crystal	space group	theory	result
AgSn<sub>2</sub>SbSe<sub>4</sub>	R-3m	HSEsol	ρ<sub>calc</sub> 6.56 g/cm³
cesium potassium arsenide (CsK<sub>2</sub>As)	Fm-3m	DFT-HSE06	magnetic moment per atom 0.00 μ_B/atom
cesium lithium beryllium telluride (CsLiBeTe<sub>2</sub>)	Cmme	r2SCAN+rVV10	magnetic moment per atom 0.00 μ_B/atom
sodium molybdenum chloride (Na<sub>2</sub>MoCl<sub>4</sub>)	P4/mmm	r2SCAN+rVV10	ΔE<sub>f</sub> -1.63 eV atom⁻¹